crystal; space group; system; theory; remark; result; lab value
AuCrZr2; No. 225; -; DFT-PBEsol; -; calculated E_g 0.00 eV; -
As2HfLa; No. 166; -; r2SCAN+rVV10; -; mean atomic volume 23.7 A^3/atom; -
In4SSe2Te; No. 8; -; HSE06+D3(BJ); -; lowest optical-branch frequency at the BZ center (negative for an imaginary mode) 41.31 cm^-1; -
B3GaP2Sb2; No. 35; -; DFT (r2SCAN); doubtful: differences from other cells or methods may come from unequal k-meshes, smearings or other settings; "orientation-averaged linear thermal expansion coefficient α_L(300 K) 4.957 ppm/°C; macroscopic Grüneisen parameter at 300 K 0.834"; -
sphalerite zinc telluride; -; +4.5% shear strain between [110] and [001]; GW (G₀W₀@PBEsol); -; calculated E_g (direct) 1.964 eV; unstrained ZnTe (F-43m): band gap 2.3 eV (bulk)
HfPdAgSi2; I-4m2; -; LAK; -; mean atomic volume 16.7 A^3/atom; -
MgRh4Zn3Zr4; No. 107; -; hybrid DFT (HSE06); -; "electronic density of states near the Fermi level (within about 0.4 eV) 0.452 states/eV per atom; formation energy referenced to the P4/nmm phases of MgZrRh and ZnZrRh -2.223 meV per atom"; -
STe4Zn5; No. 160; -; MS1; -; calculated E_g 0.81 eV; -
GeO8SrTa2; No. 12; -; DFT (r2SCAN); -; mean atomic volume 15.0 A^3/atom; -
MoNi5; No. 2; -; DFT-PBEsol; -; "electronic density of states near the Fermi level (within about 0.4 eV) 1.030 states/eV per atom; maximum zone-centre vibrational frequency of the computational cell 290.6 cm^-1"; -
BeN2Pb; No. 122; -; DD-RSH-CAM+SOC; -; calculated E_g (direct) 1.202 eV; -
KCdCl2Br; P4/mmm; -; PET-MAD-S 1.6 (machine-learned potential); -; bulk elastic modulus 33 GPa; -
Ru3Si2; No. 164; -; DFT (LDA); -; mean atomic volume 13.5 A^3/atom; -
2H-tungsten disulfide; -; -2% biaxial strain in the (0001) plane; r2SCAN+D3(BJ); -; "ΔE vs. the undeformed cell 14.89 meV per atom; average in-plane normal stress (+ tensile, − compressive) -6.746 GPa"; -
CoMn2Sn; No. 216; +2.4% uniaxial strain along [111], other dimensions held; revTPSS; -; "electronic density of states near the Fermi level (within about 0.2 eV) 0.950 states/eV per atom; average Fermi velocity 2.644 10⁵ m/s; spin polarization near the Fermi level -54.36 %; maximum spin magnetic moment on a single atom 3.496 μB"; -
Zr3Zn2In; P4/mmm; -; DFT (r2SCAN); -; E_form -0.33 eV per atom; -
AsGaIn3PSb2; No. 8; -; DFT (r2SCAN); -; mean atomic volume 29.4 A^3/atom; -
germanium dioxide (GeO2); No. 15; -; DFT (r2SCAN); -; E_form -1.76 eV per atom; GeO2 (phase not stated): formation enthalpy -580 kJ/mol (298 K)
Bi4Rh4SSe3; No. 146; -0.8% uniaxial strain along [11-20]; HISS+SOC; -; calculated E_g 0.75 eV; -
AgPS; No. 62; -; DFT (r2SCAN); without LO-TO splitting; maximum zone-center phonon frequency (no LO-TO splitting) 521 cm^-1; -
AgNTi2Zr; No. 123; +2% uniaxial strain along [110], other dimensions held; DFT-PBEsol; -; "electronic density of states near the Fermi level (within about 0.2 eV) 0.871 states/eV per atom; ΔE vs. the undeformed cell 5.154 meV per atom; uniaxial stress σ (positive in tension) 5.471 GPa"; -
O10Ta3V; No. 1; -; BEEF-vdW; -; mean atomic volume 12.0 A^3/atom; -
Pb4SnS4Se; R-3m; +1% biaxial strain in the (0001) plane; HISS; -; mean atomic volume 26.8 A^3/atom; -
Br3ClHf2Se4; No. 1; -; rVV10; -; "hole conductivity effective mass (directional harmonic mean) 1.500 m0; G_Hill 14.48 GPa; Hill Young's modulus E_H 36.73 GPa; maximum zone-centre vibrational frequency of the computational cell 292.6 cm^-1; formation energy referenced to the P-1 phases of HfSe2Cl2 and HfSe2Br2 2.184 meV per atom; Poisson's ratio (Voigt–Reuss–Hill average) 0.269"; -
Be4CsP3; No. 123; +2% uniaxial strain along [100], other dimensions held; hybrid DFT (HSE06); -; calculated E_g (direct) 1.433 eV; -
RbAcS2; P63/mmc; -; DFT (r2SCAN); -; "lowest optical-branch frequency at the BZ center (negative for an imaginary mode) 29.29 cm^-1; average high-frequency dielectric constant 4.037; mean long-wavelength refractive index 2.009; refractive index difference n_e − n_o -0.188"; -
MgNa2SiTe4; No. 121; -; DFT (r2SCAN); -; lowest optical-branch frequency at the BZ center (negative for an imaginary mode) 53.81 cm^-1; -
LaHf2Ga2; I4/mmm; -; DFT (r2SCAN); -; "electronic density of states near the Fermi level (within about 0.2 eV) 1.093 states/eV per atom; directionally averaged bare plasma frequency 4.170 eV; basal-plane Drude plasma energy ħω_p 3.660 eV; intraband plasma energy for polarisation parallel to the c axis 5.037 eV; orientationally averaged ρλ figure of merit 12.17 10⁻¹⁶ Ω m²; basal-plane ρλ 13.95 10⁻¹⁶ Ω m²"; -
IBrCl2; P-1; -; r2SCAN+D3(BJ); -; E_form -0.41 eV per atom; -
AsIn3P2; No. 8; -; DFT (LDA); doubtful: it includes the strain energy of another functional's geometry; E_form -0.20 eV per atom; -
Pd3PtSr2; No. 166; +1.6% biaxial strain in the (10-10) plane; DFT-PBEsol; -; mean atomic volume 19.9 A^3/atom; -
Cd5SSe4; No. 119; -; DFT-PBEsol; -; effective mass of electrons 0.06 m0; -